Computed values

r2SCAN+rVV10 gives the reaction AsH3(g) + H* → AsH2* + H2(g) (exchange with a surface group; the two bonds swap partners) at a surface Si atom at a step's edge on Si(001)-(2×1):H with non-rebonded SB steps (4.73 nm² cell) a zero-point energy correction to the activation energy from the adsorbed state of -0.07 eV, a ZPE correction to the transition state energy, referenced to the separated reactants of -0.04 eV, a zero-point vibrational energy (ZPVE) correction to the adsorption energy of the reactant before it reacts of 0.03 eV and a zero-point vibrational contribution to the energy of reaction, from isolated reactants to isolated products of -0.08 eV.